Simulation summary

- (100)-oriented Sr2MnO3Cl surface (P4/nmm), 7.7 Å film: r2SCAN IP 3.7 eV
- Ru2CoCu (P-6m2): PBEsol elastic constant C12 189.4 GPa, elastic constant C13 157.1 GPa, elastic constant C33 422.3 GPa, elastic constant C44 75.00 GPa, largest single-site spin moment (m_max) 0.860 Bohr magnetons, VRH Poisson's ratio 0.318
- Mn12Co12WGe11 (P-62m): HISS DOS near EF (about ±0.4 eV) 0.244 states/eV per atom, spin polarization near the Fermi level -24.66 %, largest single-site spin moment (m_max) 3.906 Bohr magnetons
- (010)-oriented TiAs2-type HfSb2 surface, 3.7 Å film: HISS work function φ 4.1 eV
- (110)-oriented ZrAg2In surface (Fm-3m), 4.7 Å film: PET-OMAD-S (machine-learned potential) surface formation energy 1.1 J m⁻²
- TiZnIn2 (P4/mmm), Cu at the Zn position, 1 in 8: HSE06 ΔE_sub -0.2 eV
- BaSrCrO4 (P21/m), (110) surface, 8.0 Å film: HSE06 computed band gap 2.8 eV
- (001)-oriented Zr5S2 surface (C2/c), 9.6 Å film: LDA DOS near EF (about ±0.2 eV) 1.018 states/eV per atom
- (101)-oriented BaRuP surface (P4/nmm), 3.7 Å film: HSE06 work function φ 3.5 eV
- PtNi3Al4 (I4/mmm), Cd at the Al position, 1 in 16: vdW-DF2 DOS near EF (about ±0.4 eV) 0.437 states/eV per atom
- Ca3Mg2Au3 (P63/mcm): r2SCAN+SOC DOS near EF (about ±0.4 eV) 0.490 states/eV per atom
- Sr2GeO4 (P21/c), Au substituting for Ge, 1 in 4: PBEsol total magnetization of the cell 1 Bohr magnetons, largest single-site spin moment (m_max) 0.285 Bohr magnetons
- Pu (Fddd), (010) surface, 9.7 Å film: r2SCAN+SOC (remark: doubtful: it includes the strain energy of another functional's geometry) surface formation energy 1.9 J m⁻²
- MgZn4Se5 (I-4), neutral Se vacancy (next to 4 Zn), 30-atom cell, from the pure elements: PBEsol E_form 3.6 eV
- Ni3Se4O10Cl2 (C2/m): HSE06 (remark: not the ground state) computed largest eigenvalue gap in the neighborhood of the Fermi level 4.487 eV, computed energy gap between occupied and unoccupied states 4.487 eV, largest single-site spin moment (m_max) 1.748 Bohr magnetons
- (100)-oriented distorted perovskite CaHfS3 surface, 7.0 Å film: r2SCAN CBM depth below vacuum 3.8 eV
- InSb2Se (P-1), (100) surface, 8.0 Å film: PBEsol surface formation energy 0.4 J m⁻²
- NiAu2Zn (P4mm): PBEsol+DMFT largest long-lived d-shell local moment in the paramagnetic state 0.102 Bohr magnetons, maximum short-time (τ = 0) d-shell moment 0.940 Bohr magnetons, mass enhancement factor 1.340
- Ag2SnTiS4 (Pmn21): PBEsol computed largest eigenvalue gap in the neighborhood of the Fermi level 0.992 eV, computed energy gap between occupied and unoccupied states 0.992 eV
- Y3SeS2 (P-3m1), neutral Y vacancy (next to 6 S), 24-atom cell, from the pure elements: PBEsol (remark: doubtful) E_form 1.6 eV
- (11-20)-oriented V3Ru3Ga2 surface (R3m), 4.2 Å film: PET-OMAD-S (machine-learned potential) surface formation energy 2.2 J m⁻²
- GaSF (Pnnm), two-dimensional crystal, 2 layers: HSE06+D3 cleavage energy 0.3 J m⁻²
- Ca4AuZn (P4/mmm): PBEsol DOS near EF (about ±0.4 eV) 0.797 states/eV per atom
- Ti8V3CrIr4 (Pm-3m): SOGGA11 magnetization M 0.0 Bohr magnetons per atom
- CaMg2Pt9 (R-3m): r2SCAN cell length a 5.288 Å, c-axis length 26.16 Å
- YPt5Pd2 (Pbam), Cu at the Pd position, 1 in 8: r2SCAN DOS near EF (about ±0.4 eV) 0.920 states/eV per atom
- ScPt4Al3 (R-3m): MACE-MPA-0 (machine-learned potential) VRH shear modulus G 35.59 GPa, Young's modulus (Voigt–Reuss–Hill average) 98.90 GPa, elastic constant C11 261.9 GPa, elastic constant C12 154.3 GPa, elastic constant C13 124.2 GPa, elastic constant C33 136.8 GPa
- Ba3IrO6 (C2/m): r2SCAN (remark: not the ground state) cell length a 10.49 Å, lattice constant b 6.073 Å, c-axis length 6.325 Å, density ρ 6.914 g/cm3, average nearest-neighbor distance 2.150 Å, cell angle beta (conventional cell) 123.4 degrees
- (001)-oriented VNiGe surface (P21/m), 13.4 Å film: PBEsol surface formation energy 2.6 J m⁻²
- TiNbMo2 (F-43m), neutral Ti-on-Mo antisite (next to 4 Mo and 4 Ti), 32-atom cell: r2SCAN+SOC DOS near EF (about ±0.4 eV) 1.143 states/eV per atom
- (110)-oriented TiPdNiSn surface (F-43m), 4.4 Å film: r2SCAN work function φ 4.4 eV
- Sc4P3Te (P63/mmc): WC DOS near EF (about ±0.4 eV) 0.275 states/eV per atom